Calculated properties

With rigid-ion Morse (force field), we obtain for Ca$_{4}$Ti$_{2}$SiGeO$_{12}$ (space group I4/mmm, No. 139) a Hill shear modulus of 111.1 GPa, a modulus of elasticity (Hill average) of 280.6 GPa, a largest normal-mode wavenumber at the simulation cell's Brillouin-zone center of 950.2 cm-1, a Poisson's ratio (Hill) of 0.262, an aggregate compressional wave velocity V$_{P}$ of 9.016 km/s and an aggregate shear-wave velocity V$_{S}$ of 5.118 km/s. Calculations on Sc$_{4}$Y$_{2}$AlGaN$_{8}$ (space group Fmmm, No. 69) with PET-OMAD-S (machine-learned potential) yield a Hill shear modulus of 123.2 GPa, a modulus of elasticity (Hill average) of 304.5 GPa, a largest normal-mode wavenumber at the simulation cell's Brillouin-zone center of 632.7 cm-1, a mixing enthalpy with respect to Pmmm Sc$_{2}$YGaN$_{4}$ and Pmmm Sc$_{2}$YAlN$_{4}$ of -1.053 meV/atom, a Poisson's ratio (Hill) of 0.236 and an aggregate compressional wave velocity V$_{P}$ of 8.324 km/s.